| compound | symmetry | system | theory | remark | EA [eV] | experiment |
|---|---|---|---|---|---|---|
| (0001) corundum-type Ga2O3 surface | - | 9.0 Å thick layer | rSCAN | - | 3.83 | Ga2O3 (β): electron affinity 4 eV (bulk) |
| rhombohedral Sb2Se3 | - | ultrathin sheet, number of layers: 3 | LDA | - | 5.00 | Sb2Se3 (Pnma): electron affinity 4.15 eV |
| (100) Pt1 Si2 Ti1 surface | Pmn2_1 | 3.6 Å thick layer | GGA-PBE | - | 3.82 | - |
| (11-20) Al2 N1 P1 surface | P3m1 | 8.6 Å thick layer | LDA | - | 4.18 | - |
| scrutinyite (PbO2) | - | (100) surface plane, 10.1 Å thick layer | GGA-PBEsol | - | 7.55 | - |
| Bi1 Cd1 Cl1 O2 | P2_1/m | ultrathin sheet, 1L | PBE+D3 | - | 3.70 | - |
| (11-20) Cd1 Mg1 O3 Zn1 surface | P3m1 | 5.0 Å thick layer | GGA-PBE | - | 4.09 | - |
| (11-20) ordered Hg0.8Zn0.2Se surface | R3m | 4.3 Å thick layer | LAK | - | 3.99 | - |
| Hf1 S1 Se1 | P3m1 | ultrathin sheet, 1L | HSE | doubtful | 4.75 | - |
| O2 Zr1 | - | (010)-oriented slab, ~10 Å thick | HSE06@PBE | - | 3.18 | - |
| InGaSe2 | P-3m1 | sheet, 2 layers | PBE+D3(BJ) | - | 4.40 | - |
| LaSO | Cmce | (110) surface, 10.7 Å film | r2SCAN+D3(BJ) | - | 1.61 | - |
| (100) Al2 Ga1 In1 N4 surface | I-4 | 9.0 Å thick layer | LDA | - | 4.58 | - |
| BeHg2Zn2Te5 | R3m | (11-20) surface, 6.6 Å film | GGA-PBE | - | 3.95 | - |
| Bi1 F1 S2 Sr1 | P4/nmm | ultrathin sheet, number of layers: 2 | r2SCAN+rVV10 | - | 4.42 | - |
| S5 Te1 W3 | - | neutral V_W (next to 5 S and 1 Te) in a sheet, 27 atoms/cell | revPBE | doubtful | 4.68 | - |